Simulation summary

compound  system  functional  remark  energy difference between the polarities (polarized up minus down) [J/m²]
MFM capacitor at V = 0 (film: Pca21 Hf₀.₅Zr₀.₅O₂ (001), both electrodes: TiN (111) with Ti termination)  8 cation planes thick, ordered alloy, rock-salt TiN strained to fit the film, abrupt single-domain model, polarization counted from cubic fluorite, with 1/2 O removed for each outermost cation at its top interface  spin-polarized r2SCAN+rVV10 on geometries relaxed without spin  not checked against measurements  -0.02